atomic O on the TiN(100) surface, 1.4 oxygen atoms per square nanometre, energetically most favourable site / rev-vdW-DF2 / height of O above the clean surface's top atoms: 2.13 Å / distance from O to the nearest Ti: 1.66 Å / Bader charge of O: -0.90 e
interstitial O in the subsurface of Al/Rh-terminated RhAl(110), O areal density 1.3 nm⁻², energetically preferred site between 2.15 and 4.3 Å deep / rev-vdW-DF2 / height of O above the clean surface's top atoms: -2.75 Å / distance from O to the nearest Al: 1.82 Å / distance from O to the nearest Rh: 2.03 Å / Bader charge of O: -1.44 e
TS for inward diffusion of O at Ru(10-11), most weakly held atom of an adsorbed O layer, 15.1 atoms per nm² (10 per cell), remainder left on the surface, between the shallow (≤ 2.15 Å) and deeper (2.15–4.3 Å) minima, both lowest-energy sites / rev-vdW-DF2 / height of O above the clean surface's top atoms: -2.57 Å / distance from O to the nearest Ru: 1.87 Å / distance from O to the nearest other O of the layer: 4.21 Å / Bader charge of O: -0.93 e